Calculated properties

DFT (r2SCAN) run on trigonal Pd2Al3 in P-3m1, no. 164, Pd vacancy defect (remark: not checked against measurements) finished: saddle-point volume minus initial-state volume for a basal-plane jump = 3.4 Å3, in-plane attempt frequency ν* (Vineyard), basal plane = 16 THz, magnitude of the imaginary frequency at the saddle point for basal-plane migration = 2.3 THz
DFT (r2SCAN) run on cubic NiAl in Pm-3m, no. 221, Ni vacancy defect (remark: not checked against measurements) finished: migration activation volume = 6.2 Å3, ν_0 (Vineyard) = 42 THz, absolute value of the saddle-point imaginary phonon frequency = 5.0 THz
DFT (r2SCAN) run on cubic Mo3Si in Pm-3n, no. 223, interstitial Mo (remark: not checked against measurements; its lowest form is Mo on Si's site plus Si interstitial) finished: migration activation volume = 1.3 Å3, ν_0 (Vineyard) = 1.4 THz, absolute value of the saddle-point imaginary phonon frequency = 3.0 THz
DFT (r2SCAN) run on orthorhombic Ni5Al3 in Cmmm, no. 65, substitutional Ni on the Al sublattice paired with a single Al vacancy, a < b setting (remark: not checked against measurements; a lower path may exist; a lower form of the defect may exist) finished: migration volume ΔV_m (∥ a) = 2.5 Å3, harmonic transition state theory (hTST) attempt frequency for jumps along a = 51 THz, magnitude of the unstable-mode frequency at the saddle point along the a direction = 3.6 THz